| compound | symmetry | case | theory | remark | result |
|---|---|---|---|---|---|
| LT-ZrMo2O8 | - | -0.8% isotropic strain within the (001) plane | B1WC | - | computed Eg^dir 4.682 eV |
| BaAgZn2 | R3m | - | HSE06 | - | electronic DOS in a window of about ±0.2 eV centered on the Fermi energy 0.475 states/eV per atom; average band velocity magnitude at EF 6.800 10⁵ m/s |
| inverse perovskite Ca3SnO | - | - | HSE06 | - | computed bandgap energy 0.4 eV |
| LaAl2Si2 | P-3m1 | +3% isotropic strain within the (0001) plane | PBEsol+SOC | - | electronic DOS in a window of about ±0.2 eV centered on the Fermi energy 0.382 states/eV per atom |
| ZrTi3N4O2 | Amm2 | - | PBEsol | doubtful: it relaxed to a cell whose proportions differ from the given one's by over 8% | compression modulus 171 GPa |
| YNiB2 | Amm2 | +0.75% strain applied along the [100] axis | HSEsol | - | electronic DOS in a window of about ±0.2 eV centered on the Fermi energy 0.357 states/eV per atom; average band velocity magnitude at EF 3.942 10⁵ m/s; strain energy Es 0.457 meV/atom; uniaxial stress σ (positive in tension) 1.393 GPa |
| Sr6SSe3Te2 | C2/m | - | HSE06 | - | computed bandgap energy 2.7 eV |
| InGaAl2N4 | R3m | -2.4% isotropic strain within the (0001) plane | LDA | - | strain energy Es 18.38 meV/atom; mean in-plane stress σ∥ (positive = tensile) -10.65 GPa |
| GaAl2Sb3 | Cmc21 | - | r2SCAN | without LO-TO splitting | top zone-centre optical mode 324 cm-1 |
| BeZn3S4 | R3m | +1.6% uniaxial strain along [1-100] | PET-OMat-S (machine-learned potential) | - | strain energy Es 1.437 meV/atom; uniaxial stress σ (positive in tension) 1.531 GPa |
| La2P | Pnnm | - | GAM | - | V/N 34 Å3/atom |
| ZrTiSe4 | P2/m | -3% isotropic strain within the (100) plane | r²SCAN+D3(BJ) | - | electronic DOS in a window of about ±0.2 eV centered on the Fermi energy 0.164 states/eV per atom; strain energy Es 19.14 meV/atom; mean in-plane stress σ∥ (positive = tensile) -4.432 GPa |
| Al2Si2S3O3 | P1 | - | r²SCAN+D3(BJ)-ATM | doubtful: it includes the strain energy of another functional's geometry | formation energy from the elements -1.9 eV per atom |
| Mg2HgZn2Se5 | I-4m2 | - | PET-MAD-S 1.6+D3(BJ) (machine-learned potential) | - | formation energy from the elements -1.0 eV per atom |
| TaNi5 | F-43m | - | PBEsol | without LO-TO splitting | top zone-centre optical mode 467 cm-1 |
| ZnNiH3 | Pm-3m | - | r2SCAN | - | electronic DOS in a window of about ±0.2 eV centered on the Fermi energy 0.227 states/eV per atom |
| ScHf3O2S2 | P3m1 | - | HSE06 | - | formation energy from the elements -1.9 eV per atom |
| Be2SSe | P-4m2 | -0.8% strain applied along the [110] axis | r²SCAN0 | - | computed Eg^dir 4.595 eV |
| Be4SiC3N8 | C2 | - | r2SCAN | - | orientationally averaged effective hole mass (harmonic average) 1.716 m_e; highest zone-center phonon frequency of the computed cell 2288 cm-1 |
| Rh3Pd3Zn3InGa2 | Cmm2 | under 2 GPa pressure | MACE-MPA-0 (machine-learned potential) | - | lowest optical phonon frequency at Γ (imaginary shown as negative) 58.78 cm-1 |
| vacancy-ordered double perovskite Cs2HfBr6 | Fm-3m | started as Fm-3m | r²SCANh | - | computed bandgap energy 4.4 eV |
| ZnHOF | Pmn21 | - | HSE06 | doubtful: it includes the strain energy of another functional's geometry | formation energy from the elements -1.7 eV per atom |
| Ru8Ga | I4/mmm | - | SevenNet-l3i5 (machine-learned potential) | - | V/N 14 Å3/atom |
| SrCa2F6 | P-31m | +0.8% isotropic strain within the (0001) plane | r2SCAN | - | computed Eg^dir 7.383 eV |